DFT results

* Hf4VRu (No. 123): SevenNet-0 (machine-learned potential) (remark: not the ground state) formation energy -0.17 eV/atom
* TiZr2S6 (C2/m): r²SCAN+rVV10 (remark: doubtful: it includes the strain energy of another functional's geometry) formation energy -1.75 eV/atom
* Al7As5Sb2 (No. 160): PET-OMat-S (machine-learned potential) formation energy -0.36 eV/atom
* Mg3Zn2Se5 (I-4m2): r2SCAN formation energy -1.21 eV/atom
* Na2BaPtO4 (I-4m2): AM05 formation energy -1.49 eV/atom
* ordered AlP0.6Sb0.4 (No. 119): PBEsol formation energy -0.32 eV/atom
* La2RuRhGe2 (No. 115): PBEsol+SOC (remark: doubtful: it includes the strain energy of another functional's geometry) formation energy -0.81 eV/atom
* YCoSi (No. 129): PET-OMat-S (machine-learned potential) formation energy -0.75 eV/atom
* ZrVSn (P4/nmm): OFR2 formation energy -0.33 eV/atom
* Mg2ZnI6 (C2/m): LDA formation energy -1.21 eV/atom
* chloromagnesite (MgCl2): optPBE-vdW formation energy -2.13 eV/atom [measured: formation enthalpy = -641 kJ/mol (trigonal)]
* ordered SrLiSi0.5Ge0.5 (No. 99): optPBE-vdW formation energy -0.41 eV/atom